| Compound | Case | Method | Remark | NQCC C_Q for ¹⁷O [MHz] | Quadrupolar asymmetry |
|---|---|---|---|---|---|
| amorphous In-Ga-Zn-O (In:Ga:Zn = 1:3:2) | O atom (bonded to 2 Ga and 1 Zn; 3.61 Å from the defect) at an O vacancy (charge +2; the missing O was bonded to 1 In, 1 Ga and 1 Zn; nearest metals Zn at 1.7 Å, Ga at 2.0 Å, In at 2.3 Å, Ga at 2.6 Å and Ga at 2.8 Å) | DFT (r2SCAN) | such values missed their lab check; a learned potential made the glass | 4.22 | 0.21 |